compound	symmetry	case	functional	remark	result	lab value
NaOSY	P3m1	(11$\bar{2}$0)-oriented surface, 4.2 Å film	HSE06@PBE	-	electron affinity (EA) 1.95 eV	-
ordered AlAs$_{0.5}$Sb$_{0.5}$	P2	point defect $\mathrm{Si_{Al}}$ (site 2 of 2), 1 in 12	PBEsol	-	lattice constant a 5.960 Å; lattice parameter b 5.944 Å; cell length c 9.232 Å; mean distance between the dopant and its 4 nearest neighbours 2.540 Å; change in average atomic volume -0.452 %	-
ordered GaAs$_{0.6}$Sb$_{0.4}$	Cm	-	PBE	-	atomic volume 26.3 Å³ per atom	-
CoTe$_2$Zn	R3m	(11$\bar{2}$0)-oriented surface, 6.2 Å film	PBE	-	density of states within about 0.2 eV of the Fermi energy 0.816 states/eV per atom; spin polarisation of the electronic states near the Fermi level -0.31 %; maximum spin magnetic moment on a single atom 1.592 μ_B	-
AlGaSeTe	P3m1	-	PBE+D4	-	hole conductivity effective mass (directional harmonic mean) 0.177 m0; Voigt–Reuss–Hill shear modulus 20.06 GPa; E$_{Hill}$ 50.09 GPa; maximum zone-centre vibrational frequency of the computational cell 418.2 cm-1	-
ordered SnSe$_{1.5}$S$_{0.5}$	-	ultrathin sheet	HSE06	-	ionization energy 6.57 eV	-
V2CO2	I-4m2	-	r2SCAN+rVV10	-	density of states within about 0.2 eV of the Fermi energy 0.487 states/eV per atom; spin polarisation of the electronic states near the Fermi level 74.98 %; maximum spin magnetic moment on a single atom 0.996 μ_B	-
Al$_3$CuNi$_2$	Cmmm	-	PBE	-	atomic volume 12.5 Å³ per atom	-
NaCl-type calcium selenide	-	(001)-oriented surface, 11.8 Å film	PBE	-	computed electronic band gap 2.22 eV	bulk CaSe (NaCl structure, Fm-3m): band gap 3.85 eV (2 K, indirect, X-Gamma)
PtTe	R$\bar{3}$m	point defect $\mathrm{V_{Te}}^{0}$, 28-atom cell, Pt-rich	MACE-MPA-0 (machine-learned potential)	doubtful: it includes the strain energy of another functional's geometry	E$_{form}$ 1.31 eV	-
ordered Ga$_{0.5}$Al$_{0.5}$N	R$\bar{3}$m	-	LDA	doubtful: it includes the strain energy of another functional's geometry	ΔE$_f$ -0.98 eV atom⁻¹	-
CeFeSi	P4/nmm	(100)-oriented surface, 4.0 Å film	PBE	-	surface energy 1.29 J m⁻²	-
CdLi$_4$P$_2$	R$\bar{3}$m	(11$\bar{2}$0)-oriented surface, 8.7 Å film	PBE+D3(BJ)	-	electron affinity (EA) 3.18 eV	-
GaInAs2	P3m1	Zn substituting for In (site 1 of 2), 1 in 8	PBE+D3	doubtful: it includes the strain energy of another functional's geometry	substitution energy 0.07 eV	-
HfZrO4	P21	-	HSE06	-	computed electronic band gap 5.75 eV	-
Ta3Nb3Sn2	Pmm2	-	PBEsol	doubtful	density of states within about 0.4 eV of the Fermi energy 0.960 states/eV per atom	-
alpha-cristobalite SiO2	P41212	(100) surface, 12.7 Å film	PBE	-	mean distance to the closest neighbouring atom 1.594 Å; z$_{max}$ − z$_{min}$ of the slab's atomic positions 11.66 Å; min. internuclear distance 1.531 Å	-
Ga$_2$InP$_3$	I$\bar{4}$m2	-	PBEsol	-	lattice constant a 3.938 Å; cell length c 16.83 Å	-
HfSTe	P6$_3$mc	ultrathin sheet, 3 layers	PBE+D3(BJ)	-	work function φ 5.26 eV	-
ZnO (zinc(II) oxide)	-	(110)-oriented film, about 10 Å thick, with Ni for the outermost Zn	PBE+U	-	net spin moment 0.33 μB per atom	-
MoSe$_7$TeW$_3$	Cm	point defect $\mathrm{In_{W}}$ (site 1 of 3), 1 in 6	r2SCAN+rVV10+SOC	doubtful: it includes the strain energy of another functional's geometry	substitution energy 3.57 eV	-
tetragonal rutile stannic oxide	-	(001)-oriented surface, 4.8 Å film	revPBE+D3(BJ)	-	ionization energy 6.28 eV	SnO2 (P42/mnm): ionisation energy 8.6 eV
O$_8$Ti$_3$V	C2/m	-	HSE06	-	maximum spin magnetic moment on a single atom 0.963 μ_B	-
HfMoN$_2$	P$\bar{6}$m2	(11$\bar{2}$0)-oriented surface, 8.9 Å film	PBE	-	work function φ 4.02 eV	-